Simulation summary

formula  system  theory  remark  breaking Ru-C bond distance at the TS [Å]  magnitude of the TS imaginary frequency with the slab atoms held fixed [cm-1]  net Bader charge of the adsorbate at the transition state [e]  ΔE_ZPE‡ for the forward reaction [eV]
reaction Ru(EtCp)(dmpd)* → Ru(dmpd)* + (EtCp)* on Ru(0001) precovered with 5.0 O per nm²  1.59 nm² cell, dmpd: 2,4-dimethylpentadienyl  rev-vdW-DF2  the saddle is mainly another motion than the bond's breaking  2.23  92  0.31  -0.08